Computed values

Task: estimate the PBEsol result for Be3CdS3Se (Pmm2, No. 25) ([100] axis strained uniaxially by -1.5%).
Answer: E(ε) − E(0) 1.553 meV/atom and uniaxial stress (tension positive) -1.841 GPa

Task: estimate the HSE06 result for Au2Nb3 (I4/mmm, No. 139) ([100] axis strained uniaxially by -1.5%).
Answer: minimum optical phonon frequency ω_min at the Γ point (imaginary modes negative) 94.33 cm^-1

Q: What does WC give for ordered In0.125Sc0.125Al0.75N (P3m1, No. 156)?
A: The calculated bandgap is 1.5 eV.

Q: What does Tersoff (force field) give for SC16 AsGa ([001] axis strained uniaxially by +1%)?
A: The E(ε) − E(0) is 0.709 meV/atom and the uniaxial stress (tension positive) is 1.110 GPa.

Q: What does r2SCAN give for F6MgZn2 (P-31m, No. 162) (at 16 GPa) (remark: doubtful: two programs disagree under PBEsol)?
A: The birefringence n∥ − n⊥ relative to the optic axis is -0.040.

Task: estimate the HSE06 result for LaMgNi2Zn2 (P-3m1, No. 164).
Answer: near-Fermi-level density of states (DOS, window half-width ≈ 0.2 eV) 0.330 states/eV per atom

Q: What does PBEsol give for Ba2CrSbO6 (Fm-3m) (-0.75% biaxial strain in the (111) plane)?
A: The cell volume per atom is 13 Å³ per atom.

Task: estimate the HSE06 result for AgO3P (C2/m, No. 12).
Answer: calculated minimum direct band gap 2.317 eV

Q: What does HSE06 give for Dy2ScInO (P4/mmm)?
A: The calculated bandgap is 0.0 eV.

Task: estimate the MGGAC result for Mg5SSe4 (Immm).
Answer: calculated minimum direct band gap 3.119 eV

Q: What does HSE06 give for BaO3Ta (P4/mmm, No. 123)?
A: The cell volume per atom is 14 Å³ per atom.

Q: What does vdW-DF give for In3Ru (P4_2/mnm, No. 136)?
A: The cell volume per atom is 25 Å³ per atom.

Task: estimate the r2SCAN result for In2N4ZnZr (Pm, No. 6).
Answer: calculated minimum direct band gap 0.997 eV

Q: What does r2SCAN give for ordered RbGaSi0.5Ge0.5 (Amm2, No. 38)?
A: The unit-cell edge length a is 11.55 Å, the unit-cell parameter b is 4.210 Å, the cell length c is 7.284 Å, the mass density is 3.856 g/cm^3, the nearest-neighbor distance averaged over all atoms is 2.875 Å and the mean separation ⟨d⟩ between gallium and its 3 closest neighbors is 2.429 Å.

Task: estimate the MACE-MPA-0 (machine-learned potential) result for CTi2Zn2 (R-3m, No. 166).
Answer: B0 106 GPa

Q: What does rVV10 give for L12 CoNi3?
A: The formation enthalpy is 0.0 eV atom⁻¹.